Simulation summary

Formula	Space group	System	Method	Remark	Result
rearranged form of amorphous HfO2 with F, then modified (O replaced by 2 F: 0.8 per nm²)	-	recoil ejection of HfF from the surface, HfF kicked as a whole normal to and out of the surface, 2 Hf-O and 5 Hf-F bonds to the surface, Hf lying 1.77 Å below the top atom, 1.19 nm² lateral cell, 0 K	r2SCAN+rVV10 on r2SCAN geometries	not checked against measurements; a learned potential made the glass	single-point removal energy of neutral HfF with no geometry optimization 21.02 eV
3C-SiC	F-43m	copper replacing silicon, 3C polytype, charge -2, spin 1/2, about C1 symmetry, nucleus: C with 3 Si at 1.80 to 1.82 Å and 1 Cu at 2.04 Å, 2.04 Å from the atom with the most spin	r2SCAN on HSE06 geometries	-	site spin magnetisation (Voronoi-cell integration) 0.064 electrons
zinc blende GaP	-	gallium-site vacancy next to interstitial hydrogen, C3v-symmetric defect, net charge -2	RPBE at r2SCAN's lattice	-	H-P bond distance at the defect in the 64-site cell with one k-point 1.426 Å
tetragonal (P42/nmc) ZrO2 with Tm on 6.25% of the cation sites and compensating vacancies on 1.56% of the O sites	-	stress-free, one quasi-random Zr30Tm2O63 cell	r2SCAN	the same calculation in r2SCAN+rVV10 missed its lab check	energy relative to the polar orthorhombic Pca2_1 phase 5.1 meV per formula unit
near-interface O vacancy in HfO$_2$/Ge(001)	-	0.4 Å into the amorphous HfO2 from interface 1, the upper (001) face of Ge against HfO2, at a site bonded to 2 Ge + 1 Hf, Fermi level at the VBM of Ge, against O2 molecules	HISS	one site in one model; a nearby site is lower; a lower state of another sort isn't counted; includes a wider rearrangement of the stack; a lower structure may be missing; a broken-symmetry spin state; not checked against measurements	defect formation energy in charge state +2 3.33 eV
(101) surface of α-cristobalite SiO$_2$ with 4.9 Q³ silanols/nm²	-	band of the antisymmetric B-Cl stretch of Cl bonded to B (mixed with the skeletal bend at B bonded to two Cl and O; one mode per cell) at the reacting site after the step O-H* + BCl3 → O-BCl2* + HCl, slab model with a cell area of 1.6 nm²	r2SCAN+rVV10	such values missed their lab check in r2SCAN+rVV10; the product may have lower forms	ω$_{harm}$ 924 1/cm; harmonic band position after H → D exchange 915 1/cm
(111) surface of germanium with one H atop every top-layer Ge atom	-	etch step (*Ge)GeBr3 + Br(g) → *Ge• + GeBr4(g) (Br• breaking the last Ge-Ge back bond; once the site has reacted with 2 HBr), in-plane supercell area: 1.25 nm2	HSE06-D3(BJ)//r2SCAN+rVV10	this method missed its lab check on barriers; a barrierless path may exist; its electronic state is in doubt; semilocal DFT tends to lower or remove radicals' barriers; without the halogen atom's spin-orbit coupling	energy of the transition state relative to the isolated reactants 0.34 eV
amorphous In-Zn-O with In:Zn = 1:2	-	H atom (neighbours Zn at 1.76 Å (which has 4 O), In at 1.91 Å (4 O); nearest O at 2.54 and 2.68 Å) at an O vacancy holding one H (charge -1; as H on metal; the missing O was bonded to 2 In and 2 Zn; nearest metals Zn at 1.9 Å, In at 1.9 Å, Zn at 2.4 Å, In at 2.6 Å and Zn at 3.0 Å)	LAK on r2SCAN geometries	such values missed their lab check, which had only other elements; a learned potential made the glass; it may ionize in a larger cell; metals trap two of the electrons, and in HSE06 such forms are almost never as stable as charge +1	nuclear quadrupole coupling constant C_Q of ²H 0.035 MHz; η$_Q$ 0.85
β-Si3N4(0001) with 6.0 NH2 and 6.0 NH per nm²	-	band of the skeletal bend at Ru bonded to six C and N (mixed with the skeletal bend at C bonded to O and Ru; skeletal bend at CH bonded to two C and Ru; one mode per cell) at the reacting site after the step Ru(chd)(CO)3 → Ru(chd)(CO)2* + CO (chd = 1,3-cyclohexadiene), 1.5 nm² cell	PBEsol	such values missed their lab check in r2SCAN+rVV10; the product may have lower forms; less sure, as it couples to atoms that were held	ω$_{harm}$ 620 1/cm
wurtzite GaN	P6$_3$mc	beryllium replacing gallium, charge 0, spin 1/2, about C3v symmetry, nucleus: Ga with 4 N at 1.93 to 1.95 Å, 1.94 Å from the atom with the most spin, mean of 3 alike	HSE06	the isotropic part lacks core polarization	A$_{iso}$(⁶⁹Ga) -95.6 MHz; Ga-69 dipolar hyperfine constant A$_{dip}$ (A∥ = A$_{iso}$ + 2A_dip) -0.58 MHz
one H2 molecule on free-standing monolayer 1H-MoS2 with two neighbouring S vacancies in the upper face	-	-	r2SCAN+rVV10	r2SCAN+rVV10 missed its lab check on the few such cases measured; one such state, which may not be the lowest	reaction energy for dissociative chemisorption from the gas phase -0.89 eV
bare Rh(111)	-	ordered monolayer of the phosphonic acid C12H24F3O3P (R-PO(OH)2 → RPO3H* + ½ H2, R = 12,12,12-trifluorododecyl), 3.22 molecules per nm², 1 per cell	rev-vdW-DF2	this kind of calculation missed its lab check	coating thickness t (highest atom of the surface before coating to highest atom of the monolayer, H ignored) 13.8 Å